First-principles data

Q: What does DFT (r2SCAN) give for Pt7PdGeSi7 (Pm) (+0.75% uniaxial strain along [001])?
A: The unit cell dimension a is 5.616 Å, the b-axis lattice constant is 7.201 Å, the c is 6.039 Å, the theoretical density is 11.84 g cm⁻³, the mean nearest-neighbour (NN) spacing is 2.426 Å and the shortest Si nearest-neighbour distance is 2.406 Å.

Task: estimate the SevenNet-l3i5 (machine-learned potential) result for La3Al (Pm-3m, #221).
Answer: mean atomic volume 30.8 Å3/atom